{"formula": "Na2ZnGeO4", "sg": "C2/m", "case": "(010) surface, 7.6 Å film", "xc": "DFT (PBE)", "ionization energy [eV]": 4.32}
{"formula": "trigonal Mg4S3Te", "sg": "P3m1", "case": "(11-20) slab, 4.2 Å film", "xc": "rSCAN", "ionization energy [eV]": 6.08}